First-principles data

Q: What does r²SCAN on HSE06 geometries give for a defect pair of Ca on the Y site and N on the O site in C-type yttrium oxide (charge +2, spin 1, on the Y site with 6 O at a mean 2.28 Å, about C1 symmetry, nucleus: Ca with 5 O at 2.22 to 2.39 Å and 1 N at 2.45 Å, part of the defect, 2.45 Å from the atom with the most spin) (remark: the isotropic part lacks core polarization)?
A: The isotropic ⁴³Ca hyperfine coupling a is 1.86 MHz and the axial ⁴³Ca hyperfine coupling b (A∥ = a + 2b) is -0.81 MHz.

Task: estimate the r²SCAN on HSE06 geometries result for a defect pair of Ca on the Ga site and the Ga vacancy in beta-gallium oxide (charge -1, spin 1/2, on the Ga site with 4 O at a mean 1.84 Å and the Ga site with 6 O at a mean 2.00 Å, about C1 symmetry, nucleus: Ca with 7 O at 2.16 to 2.83 Å, part of the defect, 2.37 Å from the atom with the most spin) (remark: the isotropic part lacks core polarization).
Answer: isotropic ⁴³Ca hyperfine coupling a 1.55 MHz and axial ⁴³Ca hyperfine coupling b (A∥ = a + 2b) -0.18 MHz

Task: estimate the r²SCAN on HSE06 geometries result for a defect pair of Ca on the Zr site and H at an interstitial site in monoclinic zirconia in P2₁/c (charge 0, spin 1/2, about C1 symmetry, nucleus: Ca with 1 H at 2.21 Å and 7 O at 2.22 to 2.50 Å, part of the defect, 2.5 Å from the atom with the most spin) (remark: this charge is never the stable one; the isotropic part lacks core polarization).
Answer: isotropic ⁴³Ca hyperfine coupling a 0.15 MHz and axial ⁴³Ca hyperfine coupling b (A∥ = a + 2b) -1.15 MHz

Q: What does DD-PBE0 on HSE06 geometries give for a defect pair of Ca on the Ga site and H at an interstitial site in wurtzite gallium nitride in P6₃mc (charge +1, spin 1/2, about C1 symmetry, nucleus: Ca with 4 N at 2.20 to 2.28 Å, part of the defect, 2.28 Å from the atom with the most spin) (remark: the isotropic part lacks core polarization)?
A: The isotropic ⁴³Ca hyperfine coupling a is -13.6 MHz and the axial ⁴³Ca hyperfine coupling b (A∥ = a + 2b) is -5.22 MHz.